First-principles data

r2SCAN+D3(BJ) gives I6 Mg1 Pb2 (#12) (uniaxially strained by -3% along [010]) a maximum distance from Mg to its first-shell neighbors of 2.962 angstrom and an avg. transverse strain εT of 0.834 %.
r2SCAN meta-GGA predicts that Ge1 Mg1 O8 P2 (#12) (uniaxially strained by +2% along [001]) has a maximum distance from Mg to its first-shell neighbors of 2.259 angstrom and an avg. transverse strain εT of -0.181 %.
r2SCAN meta-GGA predicts that Cd3 Mg2 Se2 Te3 (#44) (at 4 gigapascals) has a maximum distance from Mg to its first-shell neighbors of 2.710 angstrom and a volume strain εV of -7.537 %.
r2SCAN meta-GGA predicts that Mg2 O7 V2 (#12) (-1% (100) biaxial strain) has a maximum distance from Mg to its first-shell neighbors of 2.192 angstrom and an εzz (z normal to the (100) plane) of 1.190 %.
r2SCAN meta-GGA predicts that Co1 Mg1 Zr1 (#63) (at 3 gigapascals) has a maximum distance from Mg to its first-shell neighbors of 2.569 angstrom and a volume strain εV of -3.665 %.
r2SCAN meta-GGA predicts that MgZnO2 (Pmn21) (-0.8% biaxial strain in the (001) plane) has a maximum distance from Mg to its first-shell neighbors of 1.986 angstrom and an εzz (z normal to the (001) plane) of 1.131 %.
HSE06 hybrid DFT gives Mg3Zn2O5 (C2/m) (+1.5% biaxial strain in the (010) plane) a maximum distance from Mg to its first-shell neighbors of 2.148 angstrom and an εzz (z normal to the (010) plane) of -0.810 %.
r2SCAN meta-GGA gives Mg1 Te2 Zn1 (#26) (-2.4% (100) biaxial strain) a maximum distance from Mg to its first-shell neighbors of 2.765 angstrom and an εzz (z normal to the (100) plane) of 2.321 %.
HSE06 hybrid DFT gives MgBe2SeS2 (Cc) (-2.4% uniaxial strain along [001]) a maximum distance from Mg to its first-shell neighbors of 2.529 angstrom and an avg. transverse strain εT of 0.615 %.
r2SCAN meta-GGA predicts that MgRuO4 (Pnc2) has a maximum distance from Mg to its first-shell neighbors of 2.084 angstrom.
r2SCAN meta-GGA predicts that Ba2MgCd3Ge4 (C222) (-0.5% biaxial strain in the (001) plane) has a maximum distance from Mg to its first-shell neighbors of 2.760 angstrom and an εzz (z normal to the (001) plane) of 0.407 %.
r2SCAN meta-GGA predicts that Cd2 Mg1 Te3 (#36) (uniaxially strained by -0.75% along [001]) has a maximum distance from Mg to its first-shell neighbors of 2.795 angstrom and an avg. transverse strain εT of 0.220 %.
r2SCAN meta-GGA gives Mg1 S2 Zn1 (#33) (-0.5% (001) biaxial strain) a maximum distance from Mg to its first-shell neighbors of 2.452 angstrom and an εzz (z normal to the (001) plane) of 0.390 %.
r2SCAN meta-GGA gives MgIr3 (Imm2) (-1.5% biaxial strain in the (001) plane) a maximum distance from Mg to its first-shell neighbors of 2.825 angstrom and an εzz (z normal to the (001) plane) of 1.183 %.
HSE06 hybrid DFT gives Cd2 Hg1 Mg2 Se1 Te4 (#8) (-2% (010) biaxial strain) a maximum distance from Mg to its first-shell neighbors of 2.787 angstrom and an εzz (z normal to the (010) plane) of 1.895 %.
r2SCAN meta-GGA gives Cd2 Mg1 Se1 Te2 (#8) (at 4 gigapascals) a maximum distance from Mg to its first-shell neighbors of 2.719 angstrom and a volume strain εV of -7.521 %.
r2SCAN meta-GGA gives Hg1 Mg2 Te4 Zn1 (#25) (-0.8% (100) biaxial strain) a maximum distance from Mg to its first-shell neighbors of 2.783 angstrom and an εzz (z normal to the (100) plane) of 0.689 %.
r2SCAN meta-GGA gives Ba1 Mg2 O3 (#71) (at 12 gigapascals) a maximum distance from Mg to its first-shell neighbors of 2.049 angstrom and a volume strain εV of -8.224 %.
r2SCAN meta-GGA gives Mg3 S2 Se1 Te3 Zn3 (#8) (uniaxially strained by +2% along [010]) a maximum distance from Mg to its first-shell neighbors of 2.788 angstrom and an avg. transverse strain εT of -0.630 %.
r2SCAN meta-GGA gives Cd1 Mg2 Se2 Te1 (#36) (uniaxially strained by -2% along [100]) a maximum distance from Mg to its first-shell neighbors of 2.780 angstrom and an avg. transverse strain εT of 0.663 %.
r2SCAN meta-GGA gives Mg1 Pb2 S4 Sn1 (#10) (uniaxially strained by +2.4% along [100]) a maximum distance from Mg to its first-shell neighbors of 2.761 angstrom and an avg. transverse strain εT of -0.691 %.
r2SCAN meta-GGA gives Mg3 O4 Zn1 (#25) (+1.5% (001) biaxial strain) a maximum distance from Mg to its first-shell neighbors of 2.142 angstrom and an εzz (z normal to the (001) plane) of -1.799 %.
r2SCAN meta-GGA gives Mg4 Se3 Te1 (#8) (uniaxially strained by +0.5% along [010]) a maximum distance from Mg to its first-shell neighbors of 2.762 angstrom and an avg. transverse strain εT of -0.174 %.
r2SCAN meta-GGA gives Mg1 P4 (#14) (at 7.5 gigapascals) a maximum distance from Mg to its first-shell neighbors of 2.733 angstrom and a volume strain εV of -9.136 %.